Simulation summary

Within r2SCAN on r2SCAN+rVV10 geometries, one H2O molecule in glassy SiO$_2$ of low density (lowest-energy solute site in one amorphous cell, centred 2.82 Å from the nearest atom of the solute-free host, minimum solute–host separation r(H–O) = 2.32 Å) (remark: not checked against measurements; the glass is a bond-switching model) is found to have an energy of solution from the gas phase (negative if energetically favourable) of -0.31 eV.
Within DD-PBE0 on r2SCAN geometries, an extra Pb atom in FSG dielectric (SiOF) (7% F) (defect charge +1, E$_F$ at mid-gap, mean over cells (lowest-energy site in each)) (remark: not checked against measurements; the glass is a bond-switching model) is found to have a solution energy relative to an isolated Pb atom of -1.55 eV.
Within RPBE on rescaled r2SCAN geometries, interstitial P in TiAl (P4/mmm) (most stable site, P next to 4 Ti and 2 Al, P taken from P2 gas) (remark: not checked against measurements; run without spin, though r2SCAN would give the crystal moments) is found to have a dissolution energy neglecting zero-point vibrations of 0.17 eV and a solution energy including r2SCAN zero-point energy of 0.23 eV.
Within r2SCAN+rVV10, one HCl molecule in Si$_{27}$C$_{18}$O$_{45}$H$_{54}$ model of organosilicate glass (SiCOH) with a methyl-to-silicon ratio of 2:3 (lowest-energy solute site in one amorphous cell, centred 2.73 Å from the nearest atom of the solute-free host, minimum solute–host separation r(H–O) = 1.92 Å) (remark: not checked against measurements; the glass is a bond-switching model) is found to have an energy of solution from the gas phase (negative if energetically favourable) of -0.54 eV and a ZPE correction to E$_{sol}$ of 0.05 eV.
Within PBEsol on r2SCAN geometries, a single interstitial Al atom in a-Ru$_{72}$B$_{28}$ (relaxed from the largest voids, site-averaged) (remark: not checked against measurements; a learned potential made the glass) is found to have an incorporation energy with respect to bulk Al of -0.28 eV.
Within r2SCAN+rVV10 on r2SCAN geometries, an extra Li atom in amorphous AlN (charge +1, Fermi level at mid-gap, mean over cells' lowest sites) (remark: not checked against measurements; a learned potential made the glass) is found to have an incorporation energy with respect to bulk Li of -0.80 eV and a solution energy relative to an isolated Li atom of -2.42 eV.
One He atom in amorphous Al2SiO5 (at one cell's lowest site, centred 2.96 Å from the nearest atom of the undisturbed glass, closest contact He to O 2.97 Å) was studied in r2SCAN on r2SCAN+rVV10 geometries (remark: not checked against measurements; a learned potential made the glass), where its energy of solution from the gas phase (negative if energetically favourable) equals 0.00 eV.
Within RPBE on r2SCAN geometries, molybdenum-site copper in molybdenum carbide MoC (No. 187) (remark: not checked against measurements) is found to have a defect formation energy of dissolved Cu, chemical potentials fixed by bulk Cu and bulk Mo of 3.94 eV.
an extra Al atom in amorphous Ta39Al14N47 (relaxed from the largest voids, mean over sites) was studied in PBEsol on r2SCAN geometries (remark: not checked against measurements; a learned potential made the glass), where its incorporation energy with respect to bulk Al equals 0.62 eV.
an extra Nb atom in amorphous Ta36Si14N50 (relaxed from the largest voids, mean over sites) was studied in RPBE on r2SCAN geometries (remark: not checked against measurements; a learned potential made the glass; the glass settled further at some sites), where its incorporation energy with respect to bulk Nb equals -0.02 eV.
Within r2SCAN on r2SCAN+rVV10 geometries, one CH4 molecule in amorphous SiO$_2$ network averaging 1/6 OH group per Si atom (model stoichiometry Si$_{36}$O$_{75}$H$_6$) (lowest-energy solute site in one amorphous cell, centred 3.3 Å from the nearest atom of the solute-free host, minimum solute–host separation r(H–O) = 2.73 Å) (remark: not checked against measurements; the glass is a bond-switching model) is found to have an energy of solution from the gas phase (negative if energetically favourable) of -0.12 eV.
Within PBE0-D3(BJ) on r2SCAN+rVV10 geometries, one Ne atom in Si$_{36}$N$_{22}$C$_{28}$H$_{54}$ model of a-SiCN:H at 39 at% H (lowest-energy solute site in one amorphous cell, centred 2.33 Å from the nearest atom of the solute-free host, minimum solute–host separation r(Ne–H) = 2.34 Å) (remark: not checked against measurements; the glass is a bond-switching model) is found to have an energy of solution from the gas phase (negative if energetically favourable) of -0.07 eV.
Within r2SCAN+rVV10, one CH4 molecule in hydrogenated amorphous silicon nitride (SiN:H) with 20% H (modelled as Si44N62H26) (at one cell's lowest site, centred 3.08 Å from the nearest atom of the undisturbed glass, closest contact H to H 2.53 Å) (remark: not checked against measurements; the glass is a bond-switching model) is found to have an energy of solution from the gas phase (negative if energetically favourable) of -0.40 eV and a ZPE correction to E$_{sol}$ of 0.03 eV.
One H2 molecule in amorphous Ta2O5 (at one cell's lowest site, centred 2.59 Å from the nearest atom of the undisturbed glass, closest contact H to O 2.36 Å) was studied in rev-vdW-DF2 on r2SCAN+rVV10 geometries (remark: not checked against measurements; a learned potential made the glass), where its energy of solution from the gas phase (negative if energetically favourable) equals -0.06 eV.
Within PBEsol on r2SCAN geometries, interstitial Si in Ti2AlN (P63/mmc) (remark: not checked against measurements) is found to have an E$_{sol}$(Si) vs. bulk Si of 1.36 eV.
Within rev-vdW-DF2 on r2SCAN+rVV10 geometries, one H2 molecule in hydrogenated amorphous silicon, with 10% H (modelled as H12Si108) (at one cell's lowest site, centred 2.32 Å from the nearest atom of the undisturbed glass, closest contact H to H 2.17 Å) (remark: not checked against measurements; a learned potential made the glass) is found to have an energy of solution from the gas phase (negative if energetically favourable) of -0.07 eV.
Within r2SCAN, an extra La atom in amorphous AlN (charge +2, Fermi level at mid-gap, mean over cells' lowest sites) (remark: not checked against measurements; a learned potential made the glass; charge or spin leaves the guest in some cells; the glass settled further in some cells) is found to have an incorporation energy with respect to bulk La of 0.09 eV and a solution energy relative to an isolated La atom of -3.84 eV.
Within HSE06 on r2SCAN geometries, one excess Ru atom in hydrogenated a-SiCN at 21 at.% H (charge state 0, averaged over the lowest-energy site in each cell) (remark: not checked against measurements; the glass is a bond-switching model; the guest binds to a flaw of the glass in some cells; the glass settled further in some cells) is found to have a solution energy relative to an isolated Ru atom of -5.59 eV.
One He atom in ZrO$_2$ glass (lowest-energy solute site in one amorphous cell, centred 2.34 Å from the nearest atom of the solute-free host, minimum solute–host separation r(He–O) = 2.43 Å) was studied in r2SCAN+rVV10 (remark: not checked against measurements; a learned potential made the glass), where its energy of solution from the gas phase (negative if energetically favourable) equals 0.20 eV and its ZPE correction to E$_{sol}$ equals 0.05 eV.
Aluminum-site zinc in Cu-Al compound CuAl$_2$ (No. 140) was studied in RPBE on r2SCAN geometries (remark: not checked against measurements), where its defect formation energy of dissolved Zn, chemical potentials fixed by bulk Zn and bulk Al equals 0.34 eV.
Within RPBE on r2SCAN geometries, Ru on Nb's site in NbB2 (P6/mmm) (remark: not checked against measurements) is found to have a defect formation energy of dissolved Ru, chemical potentials fixed by bulk Ru and bulk Nb of 2.32 eV.
Within r2SCAN, a single interstitial Rh atom in a-TaC (relaxed from the largest voids, site-averaged) (remark: not checked against measurements; a learned potential made the glass; the glass settled further at some sites) is found to have an incorporation energy with respect to bulk Rh of -0.97 eV.
Within r2SCAN, a single interstitial Ir atom in a-Ni$_{55}$W$_{45}$ (relaxed from the largest voids, site-averaged) (remark: not checked against measurements; a learned potential made the glass) is found to have an incorporation energy with respect to bulk Ir of -0.44 eV and a solution energy at the transition state of the lowest-barrier hop (bulk Ir reference) of 1.81 eV.
Within r2SCAN, an interstitial Mo atom in amorphous hydrogenated silicon nitride, a-SiN:H, containing 20 at.% H (charge state 0, averaged over the lowest-energy site in each cell) (remark: not checked against measurements; the glass is a bond-switching model; the glass settled further in some cells) is found to have an incorporation energy with respect to bulk Mo of 2.86 eV and a solution energy relative to an isolated Mo atom of -2.76 eV.